Ca2La2O2S3 [R-3m] by r2SCAN+rVV10 → net spin moment 0.00 μB/atom
barium strontium rhodium arsenide BaSrRh4As4 [P4/mmm] by r²SCAN → net spin moment 0.00 μB/atom
titanium manganese iron silicide TiMnFe4Si2 [R-3m] by GGA-PBE → net spin moment 0.38 μB/atom
potassium nickel germanide KNi2Ge2 [I4/mmm] by r2SCAN+rVV10 → net spin moment 0.00 μB/atom
calcium cobalt iridium silicide CaCoIr2Si2 [Cmmm] by r²SCAN → net spin moment 0.00 μB/atom
MnFe2Sn2O7(OH)3 [Pmn2_1] by r²SCAN → net spin moment 0.00 μB/atom
europium tantalum oxide EuTa2O6 [P-31m] by r²SCAN → net spin moment 0.78 μB/atom
KO [Immm] by GGA-PBE → net spin moment 0.00 μB/atom
InSnIBr2 [Cm] by r²SCAN → net spin moment 0.00 μB/atom
SnSb2O6 [P-31m] by HSE → net spin moment 0.00 μB/atom
CuPt-ordered InAlP2 by r²SCAN → net spin moment 0.00 μB/atom
YB3O6 [Ibam] by r²SCAN → net spin moment 0.00 μB/atom
orthorhombic PrFeO3 by r2SCAN+U (remark: 4f moments left out) → net spin moment 0.00 μB/atom
rubidium gadolinium telluride RbGdTe2 [R-3m] by GGA-PBE → net spin moment 0.00 μB/atom
Rb2AuInI6 [C2/m] by r2SCAN+rVV10 → net spin moment 0.00 μB/atom
BeSiS3 [C222_1] by r²SCAN → net spin moment 0.00 μB/atom